{"compound": "GeSb4Se8Sn", "system": "2D form", "method": "PBEsol", "remark": "doubtful", "E_vac − E_CBM [eV]": 5.4}
{"compound": "H2Sr", "space_group": "Fm-3m", "system": "(1 1 0) face, 8.3 Å film", "method": "HSE06", "E_vac − E_CBM [eV]": 1.4}